Simulation summary

Calculations on a C atom (bonded to H, 2 C and Co; one of 5 alike) of intact adsorbed CoCp(CO)2 on bare monoclinic HfO2(001) (coverage 0.95 per nm²) with r²SCAN+rVV10 (remark: the surface is metastable, as it has a lower form; a bond of the surface opens) yield a C-H bond distance of 1.08 Å, a shortest C-C bond distance of 1.42 Å, an upper end of the C–C bond-length range of 1.43 Å, a C-Co bond distance of 2.10 Å and a height along the surface normal, measured from the adsorbate-free slab's topmost heavy atom of 2.3 Å. With r²SCAN+rVV10, we obtain for a C atom (in CHO2; bonded to H and 2 O) of reacted HCOOH (split into CHO2 (on Sn) and H (on O)) on clean rutile SnO2(110) (coverage 0.78 per nm²) (remark: other products may be lower) a C-H bond distance of 1.10 Å, a shortest C–O bond of 1.26 Å, a longest C–O bond length of 1.27 Å and a height along the surface normal, measured from the adsorbate-free slab's topmost heavy atom of 1.2 Å. Calculations on a C atom (in C4H10AlO; bonded to 2 H, O and C) of the adsorbed product of the step O-AlEt2* + H2O2 → O-AlEt(OEt)* + H2O (earlier: AlEt3 monomer binds at O-H and loses Et as C2H6) on hydroxylated α-Al2O3(0001), with 15.3 bridging OH per nm² (coverage 0.73 per nm²) with r²SCAN+rVV10 (remark: the product may have lower forms) yield a C-H bond distance of 1.10 Å, a C-O bond distance of 1.41 Å, a d(C–C) of 1.52 Å and a height along the surface normal, measured from the adsorbate-free slab's topmost heavy atom of 3.4 Å. Calculations on a C atom (in C3H7O; bonded to 3 H and C; C-C 1.51 Å) of reacted iPrOH (split into C3H7O (on Si) and H (on N)) on clean β-Si3N4(0001) surface (coverage 0.67 per nm²) with r²SCAN+rVV10 (remark: the surface is metastable, as it has a lower form; other products may be lower) yield a C-H bond distance of 1.09 Å and a height along the surface normal, measured from the adsorbate-free slab's topmost heavy atom of 2.4 Å. With r²SCAN+rVV10, we obtain for a surface C atom (bonded to H and 3 Si; level with the adsorbate-free surface's top heavy atom) beside reacted H2O (split into OH (on Si) and H (on C)) on bare 4H-SiC(11-20) (coverage 0.93 per nm²) (remark: other products may be lower) a C-H bond distance of 1.09 Å, a shortest C–Si bond of 1.82 Å and a longest C–Si bond length of 1.98 Å. With r²SCAN+rVV10, we obtain for a C atom (in CHO2; bonded to H and 2 O, and to 2 Ti of the surface) of reacted HCOOH (split into CHO2 (on Ti) and H (on Ti)) on clean Ti(0001) surface (coverage 0.84 per nm²) (remark: other products may be lower) a C-H bond distance of 1.09 Å, a shortest C–O bond of 1.42 Å, a longest C–O bond length of 1.44 Å, a min. C-Ti bond length (to surface) of 2.24 Å, a largest C(adsorbate)–Ti(surface) bond distance of 2.29 Å and a height along the surface normal, measured from the adsorbate-free slab's topmost heavy atom of 1.6 Å. With r²SCAN+rVV10, we obtain for a C atom (in a molecule with no bond to the surface; bonded to H and 2 N; C-N 1.32 to 1.34 Å) of intact adsorbed 1,2,4-triazole on Si(100)(2×1) with 0.5 ML OH and 0.5 ML H paired on each dimer, with OH confined to one side of the row (coverage 0.85 per nm²) (remark: the surface is metastable, as it has a lower form) a C-H bond distance of 1.08 Å and a height along the surface normal, measured from the adsorbate-free slab's topmost heavy atom of 2.2 Å. With r²SCAN+rVV10, we obtain for a C atom (bonded to H and 2 C, and to Ni of the surface; one of 2 alike) of adsorbed MgCp2 (with a ligand detached from its metal) on clean NiSi(010) (Pnma setting, b the shortest axis) (coverage 0.89 per nm²) (remark: the thin slab distorts; the surface is metastable, as it has a lower form; partly dissociated, with a bond stretched by over 18%; at best metastable, as a reacted form is lower) a C-H bond distance of 1.08 Å, a shortest C-C bond distance of 1.39 Å, an upper end of the C–C bond-length range of 1.44 Å, a r(C_ads–Ni_surf) of 2.34 Å and a height along the surface normal, measured from the adsorbate-free slab's topmost heavy atom of 2.6 Å.